Compound; Symmetry; Theory; Formation energy [eV/atom]
rhombohedral FeMo4Ta5; R-3m; r2SCAN; -0.14